Calculated properties

wurtzite AlN, manganese dopant on an aluminum site (Mn$_{Al}$), charge 0, spin 2, about C3v symmetry, nucleus: N with 1 Mn at 1.91 Å and 3 Al at 1.91 Å, 1.91 Å from the atom with the most spin
functional: r2SCAN on HSE06 geometries
¹⁴N nuclear quadrupole coupling constant: 1.79 MHz
integrated spin magnetization in the atom's Voronoi volume: -0.045 electrons

Si2N2O (Cmc21), Cr on Si's site, charge 0, spin 1, about C1 symmetry, nucleus: N with 2 Si at 1.71 Å and 1 Cr at 1.83 Å, 1.83 Å from the atom with the most spin
functional: r2SCAN on HSE06 geometries
¹⁴N nuclear quadrupole coupling constant: -1.40 MHz
integrated spin magnetization in the atom's Voronoi volume: 0.029 electrons

zinc-blende BN, magnesium dopant on a boron site (Mg$_{B}$), charge +1, spin 1, about C3v symmetry, nucleus: N with 3 B at 1.51 to 1.53 Å and 1 Mg at 1.85 Å, with the most spin, mean of 3 alike
functional: r2SCAN on HSE06 geometries
remark: probably depends on the cell's size
¹⁴N nuclear quadrupole coupling constant: -1.38 MHz
integrated spin magnetization in the atom's Voronoi volume: 0.222 electrons

β-Si$_3$N$_4$, hafnium-vacancy pair (Hf$_{Si}$–V$_{N}$), charge -2, spin 1/2, on the N site with 3 Si at a mean 1.74 Å, about Cs symmetry, nucleus: N with 3 Si at 1.71 to 1.82 Å, 3.84 Å from the atom with the most spin, mean of 2 alike
functional: r2SCAN on HSE06 geometries
¹⁴N nuclear quadrupole coupling constant: -2.27 MHz
integrated spin magnetization in the atom's Voronoi volume: 0.025 electrons

hexagonal GaN, scandium-vacancy pair (Sc$_{Ga}$–V$_{Ga}$), charge -1, spin 1, about Cs symmetry, nucleus: N with 3 Ga at 1.92 to 1.93 Å, with the most spin, mean of 2 alike
functional: r2SCAN on HSE06 geometries
¹⁴N nuclear quadrupole coupling constant: 3.65 MHz
integrated spin magnetization in the atom's Voronoi volume: 0.792 electrons